First-principles data

[r²SCAN] tetragonal CrSb2Ti5 (space group #140): dNN(Cr–Cr) = 2.58 angstrom, dNN(Ti–Ti) = 2.58 angstrom, NN Ti–Cr separation = 2.65 angstrom, NN Ti–Sb separation = 2.74 angstrom
[r²SCAN] orthorhombic Cu2GeS2Se (space group #44): solar absorptance αs (opaque) = 69 %, visible transmittance T_vis at a film thickness of 10 nm = 54 %, energy width ΔE of the hyperbolic window = 0.00 eV, interband ε2 averaged over 800–2500 nm = 4.6
[r²SCAN] monoclinic Ge4La3Pd2 (space group #12): reflectivity at 450 nm = 43 %, reflectivity at 550 nm = 42 %, reflectivity at 633 nm = 44 %, reflectivity at 650 nm = 44 %
[r²SCAN] RhNb3Se6 (space group P6322): ωp = 1.36 eV, √⟨v_F²⟩ = 1.86 ×10⁵ m/s, product of resistivity and mean free path = 55.3 ×10⁻¹⁶ Ω m², smallest principal plasma frequency = 1.18 eV, ωp,max = 1.67 eV, best-axis ρλ = 41.9 ×10⁻¹⁶ Ω m²
[r²SCAN] monoclinic In3La2Ni2 (space group #12): absorption cross section per particle volume (C_abs/V) for a small sphere immersed in water, 400 to 700 nm = 17 μm²/μm³, absorption cross section per particle volume (C_abs/V) for a small sphere immersed in water, 700 to 1350 nm = 5.4 μm²/μm³
[r2SCAN+rVV10] PbGa2NpBr8 (space group P2/m): m*_DOS (electrons) = 16 mₑ, CB effective density of states at 300 K = 1.7e+21 cm^-3, gap to the next-higher conduction band in the same spin channel = 0.00 eV, hole effective mass mh* = 1.6 mₑ, hole density-of-states effective mass = 2.1 mₑ, effective density of states in the valence band at 300 K = 7.6e+19 cm^-3
[r2SCAN+rVV10] monoclinic Ag3Br2Cl6Os (space group #12): Cl 3p orbital occupancy per atom = 5.3, chlorine 3p band centre (filled states only, valence band top at zero) = -3.67 eV
[r2SCAN+U] monoclinic MnO6Se2Sr (space group #14): magnetization M = 0.0 μB per atom
[r2SCAN+U+rVV10] triclinic AgBr12Cu5 (space group #2): cell volume per atom = 26 Å³ per atom
[r2SCAN+rVV10 shifted to the HSE06 gap] monoclinic C13H15ClN2O (space group #4): n∞ = 1.82, ion-clamped dielectric constant = 3.32, refractive index at 589 nm = 1.89, optical anisotropy Δn in the long-wavelength limit = 0.405, 589 nm birefringence = 0.485, Abbe's number = 14
[r²SCAN] monoclinic RhV4W (space group #12): bulk modulus K = 238 GPa
[r²SCAN] tetragonal NbRu2Zr3 (space group #123): Zr 4d orbital occupancy per atom = 2.9, normalized first moment of the occupied Zr 4d projected density of states about EF = -2.30 eV, Nb 4d orbital occupancy per atom = 4.3, normalized first moment of the occupied Nb 4d projected density of states about EF = -1.50 eV, Ru 4d orbital occupancy per atom = 7.4, normalized first moment of the occupied Ru 4d projected density of states about EF = -2.58 eV
[HSE] monoclinic BaMn2O4 (space group #11): calculated bandgap energy = 3.0 eV
[r2SCAN+rVV10] tetragonal CoTe4Y5 (space group #87): C11 = 100 GPa, C12 = 30.2 GPa, C13 = 23.6 GPa, C33 = 151 GPa, C44 = 27.4 GPa, C66 = 35.4 GPa
[r²SCAN] tetragonal Ga6MgY (space group #123): shear modulus = 21.1 GPa, Young's modulus E = 57.2 GPa, negative ratio of transverse to axial strain = 0.36, crystallographic density Dx = 6.00 g/cc, bulk modulus under hydrostatic loading = 67.3 GPa, A^U = 0.08
[r²SCAN] monoclinic O8Pb2PuZn (space group #12): formation energy relative to the convex hull = 72 meV per atom, E_coh = 4.34 eV/atom, crystallographic density Dx = 8.41 g/cc, formation energy per atom including spin-orbit coupling = -1.576 eV/atom
[r2SCAN+U] monoclinic Cu3O14P4Zn (space group #14): electric field gradient (EFG) Vzz at zinc nuclei = -16.8 ×10²¹ V/m², asymmetry parameter η of the Zn EFG tensor = 0.23, Zn quadrupolar coupling constant CQ (absolute value) = 49.5 MHz, highest zero-field quadrupole resonance frequency of the Zn nuclei = 14.7 MHz
[r²SCAN] triclinic Au7Pd4Zr (space group #2): E_f = -0.3 eV/atom
[r²SCAN] monoclinic Au11LaPd (space group #12): imaginary part of the interband dielectric function at 0.5 eV = 95, imaginary part of the interband dielectric function at 0.75 eV = 68, imaginary part of the interband dielectric function at 1 eV = 47, imaginary part of the interband dielectric function at 1.25 eV = 29, imaginary part of the interband dielectric function at 1.5 eV = 20, imaginary part of the interband dielectric function at 2 eV = 16
[r2SCAN+rVV10] triclinic C8H12Cl6CuN4S2 (space group #2): NN H–Cl separation = 2.17 angstrom, NN Cu–Cl separation = 2.24 angstrom
[r2SCAN+rVV10] Cu2Se (space group C2/m): DOS at EF = 0.14 per eV per atom
[r²SCAN] Hf2Zr3In3 (space group Immm): Hf 5d PDOS at EF (states/eV/Hf atom) = 0.90, Zr 4d PDOS at EF (states/eV/Zr atom) = 0.99, In 5s PDOS at EF (states/eV/In atom) = 0.011, In 5p PDOS at EF (states/eV/In atom) = 0.18
[r²SCAN] tetragonal AuCuMnRh (space group #119): ωp = 3.64 eV, √⟨v_F²⟩ = 3.50 ×10⁵ m/s, product of resistivity and mean free path = 14.4 ×10⁻¹⁶ Ω m², smallest principal plasma frequency = 3.10 eV, ωp,max = 3.88 eV, best-axis ρλ = 13.3 ×10⁻¹⁶ Ω m²
[r²SCAN] orthorhombic Co3ZnZr8 (space group #21): E_f = -0.1 eV/atom
[r2SCAN+U] monoclinic CMnNa2O7P (space group #11): Mn 3d orbital occupancy per atom = 4.9, manganese 3d band centre (filled states only, valence band top at zero) = -3.80 eV, C 2p orbital occupancy per atom = 1.4, carbon 2p band centre (filled states only, valence band top at zero) = -6.39 eV, P 3p orbital occupancy per atom = 1.0, phosphorus 3p band centre (filled states only, valence band top at zero) = -6.02 eV
[r²SCAN] trigonal NpRh3Zn2 (space group #164): interband ε2 averaged over 800–2500 nm = 35
[r2SCAN+rVV10] cubic Br12Cs4NaPu3 (space group #229): N(EF) with SOC = 0.46 per eV per atom
[r2SCAN+rVV10] orthorhombic Cl12ReSe2 (space group #43): avg. Bader charge (Re) = 1.83 e, avg. Bader charge (Se) = 1.32 e, avg. Bader charge (Cl) = -0.37 e
[r2SCAN+rVV10] orthorhombic BaBi2CaMg (space group #36): mh* (∥ c) = 0.11 mₑ, hole effective mass along b = 0.66 mₑ, hole mass along the a-axis = 0.73 mₑ
[r²SCAN] monoclinic Ca2Rh2Sn3 (space group #12): reflectivity at 450 nm = 44 %, reflectivity at 550 nm = 46 %, reflectivity at 633 nm = 46 %, reflectivity at 650 nm = 46 %
[r²SCAN] YbSi3 (space group I4/mmm): bulk modulus K = 76 GPa
[r²SCAN] monoclinic S8V5 (space group #12): bulk modulus divided by modulus of rigidity = 1.38, longitudinal sound velocity = 6.08 km/s, transverse speed of sound = 3.69 km/s, mean acoustic wave velocity = 4.08 km/s, θ_Debye = 469 K, minimum lattice thermal conductivity = 1.1 W m⁻¹ K⁻¹